First-principles data

Crystal; Space group; System; Method; Result
tetragonal Cu₃BiSe₄; #121; W substitutional on Bi (W_Bi), substitution level 1/4; r2SCAN; electronic DOS in a window of about ±0.4 eV centered on the Fermi energy 0.475 states/eV per atom
orthorhombic Ta₅GaB₂; #69; -; r2SCAN+D3(BJ); electronic DOS in a window of about ±0.4 eV centered on the Fermi energy 0.425 states/eV per atom
monoclinic Hf₆ZrC₃N₄; #12; -; r2SCAN; electronic DOS in a window of about ±0.4 eV centered on the Fermi energy 0.196 states/eV per atom
ScCo2In; P4/mmm; neutral In-on-Sc antisite, 32-atom cell; r2SCAN; electronic DOS in a window of about ±0.4 eV centered on the Fermi energy 0.476 states/eV per atom
monoclinic NbV₃O₈; #6; neutral O monovacancy (v_O) (site 8 of 8), 24-atom supercell; r2SCAN; "electronic DOS in a window of about ±0.4 eV centered on the Fermi energy 0.207 states/eV per atom; spin polarization near EF 91.53 %; net magnetic moment of the simulation cell (spin only) 8 μB; largest local magnetic moment (spin contribution) 1.534 μB"
tetragonal Ni₇GaAs₂; #139; Al substitutional on As (Al_As), substitution level 1/10; SG4; electronic DOS in a window of about ±0.4 eV centered on the Fermi energy 0.604 states/eV per atom
antiperovskite Sc3InN; Pm-3m; P substituting for N, 1 in 8; vdW-DF3-opt2; electronic DOS in a window of about ±0.4 eV centered on the Fermi energy 0.481 states/eV per atom
monoclinic Ca₃MgPd₈; #8; neutral C interstitial defect (Cᵢ), 36-atom supercell; HISS; electronic DOS in a window of about ±0.4 eV centered on the Fermi energy 0.309 states/eV per atom
tetragonal Nb₄CoP; #124; Te substitutional on P (Te_P), substitution level 1/4; r2SCAN; electronic DOS in a window of about ±0.4 eV centered on the Fermi energy 0.780 states/eV per atom
trigonal W₂TiSi₂C₅; #156; Ga substitutional on Si (Ga_Si) (site 2 of 2), substitution level 1/8; HSE06; electronic DOS in a window of about ±0.4 eV centered on the Fermi energy 0.261 states/eV per atom
1T-palladium diselenide; -; Sn substitutional on Pd (Sn_Pd), substitution level 1/9; r2SCAN+rVV10; electronic DOS in a window of about ±0.4 eV centered on the Fermi energy 0.364 states/eV per atom
tetragonal LaPtAlSi₂; #107; neutral La interstitial (Laᵢ), 45-atom supercell; HSE06; electronic DOS in a window of about ±0.4 eV centered on the Fermi energy 0.297 states/eV per atom
Y10Ga3As3; P-62m; -; LDA; electronic DOS in a window of about ±0.4 eV centered on the Fermi energy 0.800 states/eV per atom
tetragonal NbPd₁₄Ag; #123; Fe substitutional on Pd (Fe_Pd) (site 1 of 5), substitution level 1/28; PBEsol+SOC; "electronic DOS in a window of about ±0.4 eV centered on the Fermi energy 1.037 states/eV per atom; net magnetic moment of the simulation cell (spin only) 4.603 μB; largest local magnetic moment (spin contribution) 3.307 μB; highest atom-resolved orbital moment mL in absolute value 0.059 μB"
MgZn2-type CaCd₂; -; -; r2SCAN; electronic DOS in a window of about ±0.4 eV centered on the Fermi energy 0.431 states/eV per atom
monoclinic HfZrTiN₂; #8; -; r2SCAN-L; electronic DOS in a window of about ±0.4 eV centered on the Fermi energy 0.439 states/eV per atom
D019 MoCo₃; -; -; PBEsol+SOC; "electronic DOS in a window of about ±0.4 eV centered on the Fermi energy 0.963 states/eV per atom; largest local magnetic moment (spin contribution) 0.369 μB; highest atom-resolved orbital moment mL in absolute value 0.013 μB"
monoclinic Pt₃Ni₅; #12; -; r2SCAN; "electronic DOS in a window of about ±0.4 eV centered on the Fermi energy 0.959 states/eV per atom; spin polarization near EF -57.24 %; largest local magnetic moment (spin contribution) 0.931 μB"
triclinic CaPdZn₁₁; #2; neutral Zn monovacancy (V_Zn) (site 6 of 7), 26-atom supercell; r2SCAN+SOC; electronic DOS in a window of about ±0.4 eV centered on the Fermi energy 0.317 states/eV per atom
rhombohedral Zr₃Ir₄; #148; Au substitutional on Ir (Au_Ir) (14-fold site), substitution level 1/16; r2SCAN; electronic DOS in a window of about ±0.4 eV centered on the Fermi energy 0.542 states/eV per atom
triclinic SrLaGa₂; #2; -; r2SCAN; electronic DOS in a window of about ±0.4 eV centered on the Fermi energy 0.710 states/eV per atom
cubic AuCu₄Sn; #216; -; HSEsol; electronic DOS in a window of about ±0.4 eV centered on the Fermi energy 0.318 states/eV per atom
cubic PtS (platinum(II) sulfide); #225; -; LAK; electronic DOS in a window of about ±0.4 eV centered on the Fermi energy 0.457 states/eV per atom
monoclinic YAg₉Bi₂; #12; neutral Ag monovacancy (V_Ag) (site 1 of 3), 36-atom supercell; HSE06; electronic DOS in a window of about ±0.4 eV centered on the Fermi energy 0.367 states/eV per atom